Computed values

Formula; Case; Functional; Remark; Result
m-HfO₂ (P21/c); on a (101) polar-phase template at -3% epitaxial strain, each phase in its own minimum-energy orientation; r²SCAN+rVV10; "not checked against measurements; the monoclinic phase is strongly distorted"; "mean static dielectric constant at fixed strain 23.7; static permittivity normal to the film (at fixed strain, with its long axis at about 45° to the film's normal, its twofold axis in the film's plane and the normal within its acute angle) 19.2; one third of the trace of the optical dielectric tensor 4.57; ε_min^S (static, smallest principal value) 15.5; intermediate principal static dielectric constant at constant strain 20.3; maximum principal static dielectric constant, strain-clamped 35.4"
tetragonal (P42/nmc) HfO2 with Be on 3.12% of the cation sites and compensating vacancies on 1.56% of the O sites; clamped to the polar phase's (111) plane at 0% biaxial strain, in its own lowest orientation, one quasi-random Hf31BeO63 cell; LDA; "the same calculation in r2SCAN+rVV10 missed its lab check; the tetragonal cell is distorted, and is tetragonal only on average; linear only in small fields"; "mean static dielectric constant at fixed strain 43.2; static ε^S33 in the film frame, fourfold axis at ~55° to the film normal 46.3; ε_min^S (static, smallest principal value) 20.0; intermediate principal static dielectric constant at constant strain 48.6; maximum principal static dielectric constant, strain-clamped 61.0"
(La, Mo) co-doped rutile TiO₂ with 2 La and 1 Mo on Ti sites in 8 formula units; lowest-energy arrangement identified, unstressed, P1, a ≤ b in the ideal rutile setting, single-domain constant-strain response at 0 K; PBEsol; "the same calculation in r2SCAN+rVV10 missed its lab check; the rutile cell is partly reconstructed; the cell is polar, so this may be a frozen ferroelectric's response; undoped rutile TiO2 comes out much too soft"; "⟨εs⟩ 35.6; εs along a 40.4; static dielectric constant along b 44.1; static dielectric constant along c 22.2"
perovskite SrTiO₃/CaHfO₃ (001) superlattice; 1 and 1 cation planes in turn, stress-free, space group Pc, pseudocubic axes a ≤ b, single domain at 0 K and fixed strain; r²SCAN+rVV10 with PBEsol's Born charges and ε∞; "this method missed its lab check; the cell is polar, so this may be a frozen ferroelectric's response; omits the quantum motion that keeps real SrTiO3 non-polar"; "⟨εs⟩ 44.7; static dielectric constant along the stacking direction 51.8; εs along a 41.1; static dielectric constant along b 41.1; static dielectric constant along c 51.9"
monoclinic P21/c Hf₀.₅Zr₀.₅O₂ co-doped with La (12.5%) and W (6.25%) on the cation sublattice; fully relaxed, single Hf₁₃Zr₁₃La₄W₂O₆₄ SQS; r²SCAN; "the monoclinic phase is strongly distorted; linear only in small fields"; "mean static dielectric constant at fixed strain 29.7; ε_min^S (static, smallest principal value) 19.0; intermediate principal static dielectric constant at constant strain 30.6; maximum principal static dielectric constant, strain-clamped 39.4"
TiO₂ (rutile phase, 8-f.u. supercell, 5 Ti replaced with Hf); one quasi-random cell, stress-free, space group Imm2, the ideal rutile cell's axes a ≤ b, single domain at 0 K and fixed strain; PBEsol; "the same calculation in r2SCAN+rVV10 missed its lab check; the cell is polar, so this may be a frozen ferroelectric's response; undoped rutile TiO2 comes out much too soft"; "⟨εs⟩ 46.6; εs along a 43.0; static dielectric constant along b 43.0; static dielectric constant along c 53.8"
t-ZrO₂:Ca (P42/nmc) with 3.12% Ca on the cation sublattice and 1.56% charge-compensating V_O on the O sublattice; epitaxially strained to the (001) plane of the polar phase at -1% biaxial strain, in its own lowest-energy orientation, single Zr₃₁CaO₆₃ SQS; r²SCAN; the same calculation in r2SCAN+rVV10 missed its lab check; "mean static dielectric constant at fixed strain 47.6; zero-frequency out-of-plane permittivity, strain-clamped, with in-plane fourfold axis 65.3; ε_min^S (static, smallest principal value) 19.4; intermediate principal static dielectric constant at constant strain 56.3; maximum principal static dielectric constant, strain-clamped 67.3"
monoclinic (P21/c) Hf0.5Zr0.5O2 with uncompensated vacancies on 3.12% of the O sites; stress-free, one quasi-random Hf16Zr16O62 cell; PBEsol; not checked against measurements; "mean static dielectric constant at fixed strain 19.8; one third of the trace of the optical dielectric tensor 5.66; ε_min^S (static, smallest principal value) 16.2; intermediate principal static dielectric constant at constant strain 20.3; maximum principal static dielectric constant, strain-clamped 22.9"
tetragonal (P42/nmc) HfO2 with Al on 6.25% of the cation sites and compensating vacancies on 1.56% of the O sites; clamped to the polar phase's (001) plane at -1% biaxial strain, in its own lowest orientation, one quasi-random Hf30Al2O63 cell; r²SCAN; "the same calculation in r2SCAN+rVV10 missed its lab check; the tetragonal cell is distorted, and is tetragonal only on average"; "mean static dielectric constant at fixed strain 27.7; zero-frequency out-of-plane permittivity, strain-clamped, with in-plane fourfold axis 32.8; ε_min^S (static, smallest principal value) 20.0; intermediate principal static dielectric constant at constant strain 29.7; maximum principal static dielectric constant, strain-clamped 33.4"
ZrO₂ with the monoclinic P21/c structure, Sc acceptors on 6.25% of the cation sublattice, O-site vacancies (1.56%) providing charge compensation; fully relaxed, single Zr₃₀Sc₂O₆₃ SQS; HSE06; -; "mean static dielectric constant at fixed strain 18.9; ε_min^S (static, smallest principal value) 16.3; intermediate principal static dielectric constant at constant strain 19.6; maximum principal static dielectric constant, strain-clamped 20.9"
rutile TiO2 with 1 Al for Ti and 1 Cl for O in 16 formula units; lowest arrangement found, stress-free, space group Cm, the ideal rutile cell's axes a ≤ b, single domain at 0 K and fixed strain; LDA; "the same calculation in r2SCAN+rVV10 missed its lab check; the rutile cell can't hold a distortion that may lower it; a very soft mode makes the permittivity uncertain along one axis; the cell is polar, so this may be a frozen ferroelectric's response; undoped rutile TiO2 comes out much too soft"; "⟨εs⟩ 333; εs along a 210; static dielectric constant along b 210; static dielectric constant along c 580"
polar orthorhombic ZrO₂ (space group Pca2_1) with 3.12% of the cations replaced by Y and 3.12% by V; fully relaxed, single Zr₃₀YVO₆₄ SQS; PBEsol; -; "mean static dielectric constant at fixed strain 29.5; long-axis (a) static dielectric constant, strain-clamped 25.8; clamped static relative permittivity along b 31.7; static dielectric constant parallel to the polarization axis c at constant strain 31.2"